r2SCAN meta-GGA run on Sc4TiPd5 (P4/mmm) finished: magnetic ordering temperature in the mean-field approximation = 54 K, TCW = 54 K, total magnon bandwidth W_mag = 47 meV
r2SCAN meta-GGA run on La5CoRe3O16 (P-1) finished: magnetic ordering temperature in the mean-field approximation = 203 K, TCW = -195 K [lab value: Curie-Weiss temperature -71 K (pillared perovskite)]
r2SCAN meta-GGA run on perovskite CaFeO3 (Pnma) finished: magnetic ordering temperature in the mean-field approximation = 598 K, TCW = 592 K